DFT results

formula	space group	case	theory	remark	result
AlGa₂P₃	Cm	Va_P⁰ defect (site 3 of 6), 36-atom cell	DFT-PBEsol	doubtful	net spin magnetic moment per cell 0.216 μ_B; maximum local spin moment 0.020 μ_B
Co₃Ru₄Mo	Cmm2	Mo_Co⁰ defect (site 2 of 2), 32-atom cell	DFT-PBEsol	doubtful	net spin magnetic moment per cell 2.1 μ_B
Mg3Nb6O11	P-3m1	Rh substituting for Mg (4-fold site), 1 in 6	DFT-PBEsol	-	net spin magnetic moment per cell 2.999 μ_B; maximum local spin moment 1.397 μ_B
BaTa6O16	Amm2	P substituting for O (site 4 of 10), 1 in 32	DFT (LDA)	-	net spin magnetic moment per cell 1 μ_B; maximum local spin moment 0.642 μ_B